Calculated properties

According to r2SCAN with HSE06 band edges, a crystalline V3Ti/amorphous ZrO2 gate stack, interfacial oxygen 2 nm⁻² (remark: a learned potential made the glass; doubtful) has a p-SBH of 4.181 eV.